Task: estimate the SCAN+rVV10 result for Cu substituting for Hg in HgSe [P42/mnm] (1 in 16).
Answer: computed gap between the highest occupied and lowest unoccupied levels 0.000 eV

Task: estimate the r²SCAN result for the (0 1 0) surface plane of SnAu2In2 [No. 11] (9.4-Å-thick slab) (remark: doubtful).
Answer: average DOS within approximately ±0.2 eV of the Fermi level 0.462 states/eV per atom

Q: What does SevenNet-l3i5+D3(BJ) (machine-learned potential) give for CuScOS [No. 129]?
A: The formation enthalpy is -2.0 eV/atom.

Task: estimate the r²SCAN result for nickel incorporated on the iron sublattice (NiFe) (site 2 of 2) in PdPt5Fe4 [No. 123] (12.5% Ni doping).
Answer: a-axis length 2.737 angstrom, c-axis length 18.80 angstrom, mean distance between the dopant and its 12 nearest neighbours 2.677 angstrom and ΔV/V (per-atom volumes) -0.590 %

Task: estimate the BEEF-vdW result for a neutral iridium-site vacancy (VIr) (next to 8 Al, 3 Cu and 3 Ir) in Al4CuNi2Ir [No. 25] (32-atom simulation cell).
Answer: average DOS within approximately ±0.4 eV of the Fermi level 0.335 states/eV per atom

Task: estimate the BEEF-vdW result for the (001) surface of Cu2In [Cmcm] (6.4 Å film) (remark: doubtful: it includes the strain energy of another functional's geometry).
Answer: surface energy σ 0.7 J/m2

Q: What does MACE-MPA-0 (machine-learned potential) give for Pt7Ti [No. 139]?
A: The elastic stiffness coefficient c44 is 90.35 GPa, the ν_VRH is 0.351, the polycrystalline longitudinal sound velocity is 4.351 km s⁻¹, the transverse elastic wave velocity in the polycrystal is 2.084 km s⁻¹ and the ΘD (elastic) is 280.2 K.

Task: estimate the HSE result for Ga2Mn2Y2B [No. 12].
Answer: formation enthalpy 0.2 eV/atom